Computed values

## (110)-oriented CoHfSi surface in F$\bar{4}$3m, d$_{slab}$ = 4.0 Å
GGA-PBEsol results
calculated band gap: 0.00 eV

## Ga$_2$Cd$_2$ZnGeO$_8$ in Cm
PBE0@PBE results
calculated band gap: 2.76 eV

## (110)-oriented zinc-blende AlAs surface, d$_{slab}$ = 8.1 Å
r2SCAN+rVV10 results
calculated band gap: 1.46 eV
measured: bulk AlAs (cubic, F-43m): band gap 2.16 eV (indirect)

## 1T-TaS$_2$, two-dimensional (2D) nanosheet, 1-layer slab
GGA-PBE results
calculated band gap: 0.00 eV

## Al$_2$InTlBr$_8$ in P$\bar{1}$
rev-vdW-DF2 results
calculated band gap: 2.24 eV

## Ta$_2$LiNaO$_6$ in R3
PBE0@PBE results
calculated band gap: 7.16 eV

## LaYTa2O8 in P1
GGA-PBE results
calculated band gap: 3.00 eV

## (11$\bar{2}$0)-oriented NbTaC surface in P3m1, d$_{slab}$ = 7.8 Å
LDA results
calculated band gap: 0.00 eV

## SnZrHfSe$_2$S$_4$, two-dimensional (2D) nanosheet
r²SCAN results
calculated band gap: 1.03 eV

## hexagonal Na3P in P63/mmc, (0001) surface, 4.4 Å film
LDA results
calculated band gap: 0.68 eV

## (100)-oriented CdBaSbF surface in P4/nmm, d$_{slab}$ = 4.6 Å
HSE06@PBE results
calculated band gap: 1.20 eV

## InScO$_3$ in R3c
B3LYP results
calculated band gap: 4.53 eV

## ordered W$_{0.5}$Mo$_{0.5}$Te$_2$ in Cm, two-dimensional (2D) nanosheet, thickness of 4 layers
r2SCAN+rVV10 results
calculated band gap: 0.99 eV

## (100)-oriented HgAg$_2$SiTe$_4$ surface in I$\bar{4}$2m, d$_{slab}$ = 9.3 Å
LDA results
calculated band gap: 0.39 eV

## MoWO$_4$Br$_4$ in Pm, two-dimensional (2D) nanosheet, thickness of 2 layers
HSE06@PBE results
calculated band gap: 2.17 eV

## (10$\bar{1}$1)-oriented hexagonal La$_2$O$_3$ surface in P$\bar{3}$m1, d$_{slab}$ = 8.9 Å
HSE06@PBE results
calculated band gap: 2.49 eV
measured: bulk La2O3 (P-3m1): band gap 5.5 eV